Simulation summary

r²SCAN gives Ni2Si2Y (No. 139) a bulk modulus of 146 GPa.

r2SCAN+U predicts that chervetite (lead pyrovanadate) has a bulk modulus of 47 GPa.

r²SCAN predicts that V6SiC4 (Cmcm) has a bulk modulus of 253 GPa.

r²SCAN gives Ge2Ru2Y (No. 139) a bulk modulus of 147 GPa.

r²SCAN gives CuRhZr4 (No. 123) a bulk modulus of 125 GPa.

PBEsol gives Ag3Ba4Mg (No. 25) a bulk modulus of 22 GPa.

r2SCAN+rVV10 predicts that La3N11Si6 (No. 100) has a bulk modulus of 164 GPa.

r²SCAN gives Cu2GeMgS2Se2 (No. 5) a bulk modulus of 70 GPa.

r²SCAN gives Sc2Cu17 (P63/mmc) a bulk modulus of 141 GPa.

r2SCAN+rVV10 gives Sr2IrSi (R3m) a bulk modulus of 36 GPa.

PBEsol predicts that CdPdZr4 (No. 123) has a bulk modulus of 114 GPa.

r²SCAN predicts that InAlSe3 (P61) has a bulk modulus of 29 GPa.